Simulation summary

tetragonal Sc₄HfNi₅ (P4/mmm, #123), (101) slab, 9.2 Å film by DFT-HSE06 -> calculated E_gap 0.0 eV
CoCr2Se4 (C2/m), (110) surface, 6.8 Å film by DFT-HSE06 -> calculated E_gap 0.0 eV